First-principles data

HISS run on C_O with added H near the a-Al2O3/a-InGaZn4O7 interface, within non-crystalline InGaZn4O7, 6.6 Å from interface no. 1 (remark: one site in one model; a metastable level in HSE06; the glass itself may hold the carrier; the passivant doesn't stay bonded at the defect; includes a wider rearrangement of the stack; the same calculation in HSE06 missed its lab check) finished: thermodynamic transition level ε(+2/+1) relative to the valence band maximum of amorphous InGaZn4O7 = 2.86 eV, thermodynamic transition level ε(+1/0) relative to the valence band maximum of amorphous InGaZn4O7 = 2.88 eV
DFT-r2SCAN run on N on O's site near the interface of amorphous HfO2 on amorphous InGaZn4O7, 2.8 Å into the amorphous HfO2 from interface 2, at a site bonded to 3 Hf + 1 Zn (remark: one site in one model; a metastable level in HSE06; includes a wider rearrangement of the stack; the same calculation in HSE06 missed its lab check) finished: thermodynamic transition level ε(+3/+2) relative to the valence band maximum of amorphous InGaZn4O7 = 0.65 eV